First-principles data

crystal	space group	case	method	result
Au4Sn3Sb	Pmm2	-	HSE06	formation energy from the elements -0.05 eV/atom
pyrite-type PtN2	-	vanadium substituting for Pt, 1/8 substitution	HSE06	theoretical maximum bandgap in the neighbourhood of the Fermi energy 0.670 eV; theoretical electronic gap between occupied and empty levels 0.000 eV; maximum site-projected spin moment 1.384 μB